Calculated properties

amorphous indium zinc oxide with an atomic In:Zn ratio of 1:5, Zn atom (bonded to 4 O; 3.07 Å from the defect) at an O vacancy (charge +2; the missing O was bonded to 4 Zn; nearest metals Zn at 1.9 Å, Zn at 2.3 Å, Zn at 2.3 Å, Zn at 2.6 Å and Zn at 3.1 Å)
functional: LAK on r2SCAN geometries
remark: such values missed their lab check; a learned potential made the glass
nuclear quadrupole coupling constant C_Q of ⁶⁷Zn: 21.2 MHz

α-PbO2-type TiO2 with 5 Hf substituted for Ti per 8 formula units, one quasi-random cell, stress-free, space group P1
functional: HSE06 on r2SCAN+rVV10 geometries
remark: not checked against measurements; the α-PbO2-type cell's phonons weren't tested
computed Eg: 4.8 eV

amorphous phase of In-Ga-Zn-O with 1:3:6 cation stoichiometry, interstitial H (charge 0; as H on metal; nearest metals Zn at 1.7 Å, Zn at 1.7 Å, Zn at 2.8 Å, Zn at 3.0 Å and Zn at 3.1 Å)
functional: HSE06 on r2SCAN geometries
remark: not checked against measurements; a learned potential made the glass; the structure isn't a minimum in HSE06; this form is never the stable one in HSE06
standard deviation of the full EPR spectrum due to In, Ga and H hyperfine splittings: 9.6 mT
root-mean-square width of the entire electron spin resonance spectrum arising from indium, gallium and hydrogen hyperfine interactions (neglecting the nucleus that broadens it most): 2.1 mT
spin participation ratio (as a fraction of a cell of about 150 atoms): 0.039

perovskite-type BaTiO3, (001) film at +2% biaxial strain, space group Amm2, pseudocubic axes a ≤ b, single domain at 0 K and fixed strain
functional: DFT (LDA)
remark: the same calculation in r2SCAN+rVV10 missed its lab check; the cell is polar, so this may be a frozen ferroelectric's response
large-signal out-of-plane permittivity over ±1 MV/cm: 97.4
electric-field-induced polarisation normal to the film plane at 1 MV/cm: 8.53 μC/cm2
out-of-plane Wst at 1 MV/cm: 4.05 J/cm³

CH3CH2NHCH3 on Ni-terminated δ-Ni2Si(100), indexed with b < a < c
functional: detailed balance with unit sticking on RPBE//rev-vdW-DF2
remark: the same calculation in rev-vdW-DF2 missed its lab check on binding energies
base-10 logarithm of the desorption rate constant in s⁻¹ at 200 °C: 11.5
base-10 logarithm of the desorption rate constant in s⁻¹ at 300 °C: 12.5
base-10 logarithm of the desorption rate constant in s⁻¹ at 400 °C: 13.1

ionizing collision of an electron with a free CuCl(OH2) molecule producing Cu(OH2) + Cl⁺ + 2e
functional: CCSD(T)//ωB97X-D3(BJ)
remark: not checked against measurements
0 K thermochemical limit for the reaction: 17.73 eV

initially bare NiSi(010), in the setting Pnma, whose b is the shortest axis, after adsorbing 0.9 I per nm², reaction HI(g) → I(surface) + 1/2 H2(g), 1.13 nm² cell
functional: r2SCAN+rVV10
remark: not checked against measurements; the starting surface has a lower form
average ΔE of reaction over the coverage range from zero to the present coverage: -1.77 eV

electron-impact fragmentation of InHBr gas into the cation InH⁺ and the atomic anion Br⁻
functional: ωB97M-V//ωB97X-D3(BJ)
remark: not checked against measurements
0 K thermochemical limit for the reaction: 6.93 eV

Ca/Zr co-doped zinc-blende AlN (16.7% Ca and 16.7% Zr, as fractions of cation sites), stress-free, one quasi-random Al32Ca8Zr8N48 cell
functional: DFT (LDA)
remark: the same calculation in HSE06 missed its lab check
computed Eg (counting any defect levels): 1.7 eV

SiMe3(NHSiMe3) adsorbed on Si(100)-(2×1), with one OH and one H on each dimer, and every OH on the same side of the row, coverage 0.85 per nm², intact
functional: rev-vdW-DF2//r2SCAN+rVV10
remark: not checked against measurements
binding energy to the surface (negative if bound): -0.85 eV

Ca2Rh5B4 (Fmmm), r2SCAN structure, axes a < b < c
functional: DFT-r2SCAN
a-axis ρ₀λ figure of merit in the constant-mean-free-path approximation: 18.0 ×10⁻¹⁶ Ω m²
(ρ₀λ)_b, constant mean free path: 19.6 ×10⁻¹⁶ Ω m²
ρ₀λ product along c (constant mean free path approximation): 16.5 ×10⁻¹⁶ Ω m²
constant-mean-free-path ρλ (harmonic mean over the three principal axes): 17.9 ×10⁻¹⁶ Ω m²

Si in the symmetric tilt Σ3(111)/[1-10] GB of fcc Ir, one solute atom per 0.77 nm²
functional: DFT-r2SCAN
remark: not checked against measurements
free surface segregation energy E_seg (bulk Ir substitutional reference, as-cleaved solute site, exothermic negative): -0.73 eV

beta-Ga2O3, oxygen–germanium complex (O_i–Ge_Ga), in its lowest form at each charge
functional: DFT-r2SCAN
remark: the pair may not be bound; not checked against measurements
relaxation volume of the defect with charge +2, electron chemical potential at the VBM: 8.5 Å³
V_rel (q = +2, EF = CBM): 22.9 Å³

surface reaction BH2N(CH3)2_ads → N(CH3)2_ads + BH2_ads over Mo(321)
functional: harmonic transition-state theory on r2SCAN+rVV10//rev-vdW-DF2
remark: the same calculation in rev-vdW-DF2 missed its lab check on barriers
lg(k_fwd/s⁻¹) at 200 °C: 4.4
lg(k_fwd/s⁻¹) at 300 °C: 6.1
lg(k_fwd/s⁻¹) at 400 °C: 7.2
log10(k_rev/s⁻¹) at 300 °C, per site at unit coverages: -1.5
log10 of the reactive sticking coefficient at 300 °C: 0.0

S substituting for Si at the coincidence interface of tetragonal MoSi2(110) with Ti(0001), one solute atom per 0.71 nm², matched at 4:9 surface cells, rotated by 0.1°, Ti strained by 2.8% and 2.5%
functional: DFT-r2SCAN
remark: this method missed its lab check; an idealized interface, with no sites tried inside the Ti; a lower structure may exist; a lower, rearranged form isn't counted; the conductor would break within itself first
Rice-Wang ΔW_sep per solute, solute retained on the cleaved MoSi2 surface (< 0 embrittling): -0.83 eV
change in interfacial work of separation ΔW_sep per area, solute on the MoSi2 side after fracture: -0.19 J m-2

gas-phase ion-pair formation e⁻ + AlCl2(NMe3) → AlCl(NMe3)⁺ + Cl⁻ + e⁻
functional: CCSD(T)//ωB97X-D3(BJ)
remark: not checked against measurements
0 K thermochemical limit for the reaction: 7.14 eV